Simulation summary

α-Al2O3, interstitial molybdenum, charge +2, spin 1, about S6 symmetry, nucleus: O with 4 Al at 1.81 to 1.98 Å, 4.47 Å from the atom with the most spin, mean of 6 alike; DFT-HSE06; isotropic ¹⁷O hyperfine constant A_iso: -0.25 MHz; uniaxial hyperfine constant b of the oxygen-17 nucleus (A∥ = a + 2b): -0.17 MHz; electric quadrupole interaction constant eQV_zz/h of O-17: 2.22 MHz; nuclear quadrupole coupling asymmetry η: 0.67; spin density integrated over the atom's Voronoi cell: 0.001 electrons; local p-channel spin population (PAW-sphere projection): 0.001 electrons
OH- and H-passivated Si(100)-2×1 (one of each per dimer, OH lining one side of the row and H the other), F atom (in a molecule with no bond to the surface; bonded to Cl; accepting an H bond from O; one of 2 alike) of intact adsorbed ClF3, adsorbed at an areal density of 0.85/nm²; r2SCAN ΔSCF on r2SCAN+rVV10 geometries (remark: not checked against measurements; the surface is metastable, as it has a lower form; at best metastable, as a reacted form is lower; less sure, as electrons probably drifted into a level that the hole pulls down); F 1s binding energy shift with respect to the F–Cl (1.71 Å) F of the free ClF3 molecule: -3.68 eV; final-state (screening) part of the F 1s shift (relative to F bonded to Cl in gaseous ClF3, F-Cl 1.71 Å): -2.52 eV
OH-terminated β-Ga2O3(010) with 5.8 terminal OH/nm² plus 5.8 bridging OH/nm², reaction O-ZnMe* + H2O → O-Zn(OH)* + CH4 (co-reactant's ligand exchange; following O-H* + ZnMe2 → O-ZnMe* + CH4; the grafted Zn is bonded to one O and two OH of the surface), surface cell area 1.37 nm²; HSE06-D3(BJ)//r2SCAN+rVV10 (remark: not checked against measurements); binding energy before reaction (negative if bound): -0.77 eV; overall reaction energy, from separated reactants to separated products: 0.17 eV; reaction energy at the most stable site found, from separated reactants to separated products: -0.99 eV; energy change from separated reactants to products still adsorbed on the surface: -0.12 eV; E_des (product): 0.28 eV
B-doped anatase TiO2 (3 B substituting for Ti and 1 interstitial B per 16 formula units), most favorable arrangement found, P1 symmetry, no external stress, a ≤ b in the ideal anatase frame; DFT (LDA) (remark: the same calculation in r2SCAN+rVV10 missed its lab check); frequency of the soft mode polarized along a: 307 1/cm; wavenumber of the soft transverse optical phonon polarised along b: 438 1/cm; frequency of the soft mode polarized along c: 360 1/cm; soft-mode share of the a-axis lattice permittivity: 0.09; ratio of the soft-mode dielectric strength to the ionic permittivity along b: 0.09; fraction of the c-axis ionic permittivity due to the soft mode: 0.12
stepped Mo(110) surface with a single Zn adatom at a close-packed step; transition-state theory on RPBE with r2SCAN+rVV10's prefactor (remark: the same calculation in r2SCAN+rVV10 missed its lab check on barriers); edge-diffusion jump rate per path along the base of the step at 25 °C: 4.4e+07 s⁻¹; edge-diffusion jump rate per path along the base of the step at 100 °C: 4e+08 s⁻¹; edge-diffusion jump rate per path along the base of the step at 250 °C: 4.9e+09 s⁻¹; edge-diffusion jump rate per path along the base of the step at 400 °C: 2e+10 s⁻¹
Ti at the coincidence interface of Ir(111) with two sheets of graphene, one solute atom per 0.83 nm², matched at 13:16 surface cells, rotated by 13.9°, graphene strained by -0.5% and -0.5%; rev-vdW-DF2 (remark: not checked against measurements; an idealized interface, with no sites tried inside the graphene); energy change on moving the solute from a substitutional site in bulk Ir to the most stable segregation site: -0.48 eV
sodium and yttrium co-doped ZnO, hexagonal BN-like polymorph with planarity enforced, 16.7% and 16.7% of cation sites respectively, zero stress, one Zn32Na8Y8O48 special quasirandom structure (SQS); HSE06 on r2SCAN+rVV10 geometries (remark: not checked against measurements); energy relative to the wurtzite phase: 51.2 meV per formula unit
H-covered 2×2 InP(001) surface, reaction GaCl3(g) + H* → GaCl2* + HCl(g) (exchange with a surface group; the molecule's Cl atom bonds to the surface group's H atom, and the rest of the molecule stays on the surface) at a surface P atom, each dimer carrying one hydrogen atom, supercell area 1.39 nm²; HSE06-D3(BJ)//r2SCAN+rVV10 (remark: not checked against measurements; the saddle may be that of another motion); activation barrier relative to the adsorbed state: 1.89 eV; TS energy vs. separated reactants: -0.20 eV; barrier for the back reaction of the adsorbed products: 0.10 eV; overall activation energy, largest rise from any state to a later one, with desorption included: 2.21 eV
hexagonal BN, pair made of magnesium on the boron site and a nitrogen-site vacancy, at the measured lattice, charge -1, spin 1/2, about Cs symmetry, nucleus: B with 2 N at 1.46 to 1.55 Å, with the most spin, mean of 2 alike; DFT-HSE06; ¹¹B nuclear quadrupole coupling eQV_zz/h: 2.06 MHz; nuclear quadrupole coupling asymmetry η: 0.33; spin density integrated over the atom's Voronoi cell: 0.285 electrons; site-projected net spin of s character (PAW sphere): 0.009 electrons; local p-channel spin population (PAW-sphere projection): 0.117 electrons
the gas-phase abstraction Rh(acac)3 + CH3 → Rh(CH3C(O)CHC(CH2)O)(acac)2 + CH4, acac: acetylacetonate; transition-state theory with Eckart tunneling on PW6B95-D3(BJ)//ωB97X-D3(BJ) (remark: not checked against measurements); log₁₀ of the rate coefficient in cm³ molecule⁻¹ s⁻¹ at 100 °C in the high-pressure limit: -16.4; log₁₀ of the rate coefficient in cm³ molecule⁻¹ s⁻¹ at 200 °C in the high-pressure limit: -15.8; log₁₀ of the rate coefficient in cm³ molecule⁻¹ s⁻¹ at 300 °C in the high-pressure limit: -15.3; log₁₀ of the rate coefficient in cm³ molecule⁻¹ s⁻¹ at 400 °C in the high-pressure limit: -14.9
gas-phase ligand exchange Rh(EtCp)(cod) + Al(CH3)3 → Rh(CH3)(cod) + Al(EtCp)(CH3)2, cod: 1,5-cyclooctadiene; ωB97X-D3(BJ); Rh–C interatomic distance for the bond that reacts in the first reactant: 2.21 angstrom; Rh–C Mayer bond order in the first reactant (reacting bond): 1.80; q(Rh) (Hirshfeld, reactant 1): 0.35 e; length of the reacting Al–C bond in the second reactant: 1.96 angstrom; Mayer bond order in reactant 2 of the Al–C bond involved in the reaction: 1.05; Hirshfeld atomic charge q(Al) in the second reactant: 0.59 e
monoclinic ZrO2 (space group P2_1/c), pair made of nitrogen on the oxygen site and nitrogen on the oxygen site, q = +1, 3-coordinate O site, point group C1; DFT-r2SCAN; bond length r(N–N) in the defect center: 1.350 angstrom; total spin magnetic moment: 1 μ_B
SiC (space group P6_3mc), B_i at the 30° Si-core Shockley partial in the basal plane, 4H polytype, Burgers vector 1/3⟨1-100⟩, line along ⟨11-20⟩, glide plane (0001), core structure: glide set, with its core atoms paired along the line, one defect per 12.3 Å of line; dielectric-dependent r2SCAN hybrid on r2SCAN geometries (remark: the same calculation in r2SCAN missed its lab check in Si); defect–dislocation interaction energy at defect charge q = +1, with attraction counted as positive: 2.49 eV
sublimation Nb2(C3H9NSi)2(NMe2)6(s) → Nb2(C3H9NSi)2(NMe2)6(g) (C3H9NSi has SMILES C[Si](C)(C)[N-2]), hypothetical P-1 molecular crystal with 6 formula units in the primitive cell, packing taken from the Ta analog; r2SCAN+rVV10//rev-vdW-DF2 (remark: the same calculation in rev-vdW-DF2 missed its lab check on differences between like compounds); energy of sublimation in the static-lattice approximation: 143.4 kJ/mol; Δ_subH at 298 K (approximated by static Δ_subE − 2RT): 138.5 kJ/mol
perovskite SrTiO3 with 1 Ba for Sr and 1 Zr for Ti in 8 formula units, one quasi-random cell, stress-free, space group R3, pseudocubic axes a ≤ b ≤ c; r2SCAN+rVV10 (remark: not checked against measurements); unit-cell dimension a: 3.942 angstrom; lattice parameter b: 3.942 angstrom; unit-cell edge length c: 3.942 angstrom; formula-unit volume: 61.24 Å³; average cation–anion–cation bond angle between linked octahedra: 169.1 degrees
a-InZnO (In:Zn = 1:5), O atom (neighbours Zn at 1.89 Å (which has 3 O), Zn at 1.94 Å (4 O), Zn at 1.98 Å (4 O), Zn at 2.00 Å (4 O); 3.04 Å from the defect) at an O vacancy (charge +2; the missing O was bonded to 1 In and 3 Zn; nearest metals Zn at 2.4 Å, Zn at 2.5 Å, Zn at 2.7 Å, Zn at 3.1 Å and In at 3.1 Å), 1 eV broadening, energies calibrated against the measured ZnO peak; LAK with a full core hole on r2SCAN geometries (remark: not checked against measurements; a learned potential made the glass; includes a lasting rearrangement of the glass); X-ray absorption cross-section σ at O K-edge peak 1 of 2: 0.64 Mb; cross section at the 2nd of 2 maxima in the O K-edge NEXAFS: 1.05 Mb
α-cristobalite SiO2(101) surface with 4.9 single silanol groups per nm², C atom (in C11H24N3Zr; bonded to 3 H and N; one of 6 alike) of reacted ZrCp(NMe2)3 (turned into C11H24N3Zr (with H from the slab, on O)), adsorbed at an areal density of 0.61/nm²; PBEsol ΔSCF on r2SCAN+rVV10 geometries (remark: not checked against measurements; other products may be lower); ΔBE(C 1s) relative to C bound to 3 H and N in CpZr(NMe2)3 vapor: 0.21 eV
gas-phase product complex W(N(CH3)2)Br4·HBr from the protonolysis WBr5 + HN(CH3)2, doublet state; r2SCAN-D4//ωB97X-D3(BJ) (remark: not checked against measurements; strong spin-orbit coupling is left out); ΔH(298 K) relative to separated reactants: -27.3 kJ/mol
GaAlAs2 (P-4m2) containing 1.4×10²¹ Si atoms/cm³ in place of 12.5% of the Ga atoms, ordered alloy supercell, periodic charge-neutral doping, pristine r2SCAN lattice constants, SOC not included; DFT-r2SCAN (remark: not checked against measurements; the sampled k-points may miss some valleys); Fermi level relative to the conduction band minimum: 0.532 eV
a-Hf2Si2O5N2, one H2O molecule, most favorable site in one cell, center to nearest glass atom 2.17 Å before insertion, shortest contact after insertion 1.76 Å for H–O; PBE0-D3(BJ) on r2SCAN+rVV10 geometries (remark: not checked against measurements; a learned potential made the glass; for the intact gas, which may also react with the glass); dissolution energy (referenced to the free gas, negative if favorable): -0.81 eV
ZrSiO4 (space group I41/amd), vacancy of O, net spin 0 μB at charge 0 and 1 μB at charge -1; r2SCAN + one-dimensional multiphonon theory with HSE06 coupling (remark: from an extrapolated curve; such values missed their lab check badly, and real capture can be far faster); direct MPE electron capture cross section at room temperature (initial charge 0): 4e-16 cm²
Re (space group P63/mmc), in tension along [0001], other stresses relaxed; DFT-r2SCAN (remark: in r2SCAN the structure is unstable, or nearly so, even before it's strained); true stress at 15% elongation: 53.7 GPa; true stress at 17.5% elongation: 56.9 GPa; true stress at 20% elongation: 57.8 GPa; true stress at 22.5% elongation: 57.3 GPa; true stress at 25% elongation: 55.5 GPa
amorphous In-Ga-Zn oxide (In:Ga:Zn = 2:1:2), O atom (bonded to 1 Ga and 3 Zn at 1.88 to 2.06 Å), defect-free, quenched sample 5; DFT-r2SCAN (remark: such values missed their lab check; a learned potential made the glass; the sign means little, as η is near 1); electric quadrupole coupling constant C_Q of the O-17 nucleus: 3.04 MHz; asymmetry parameter of the nuclear quadrupole interaction: 0.95
gaseous LaH(iPr)2⁻, doublet, rearranged, anion of: hydridodiisopropyllanthanum; ωB97X-D3(BJ); E_ZPE: 5.046 eV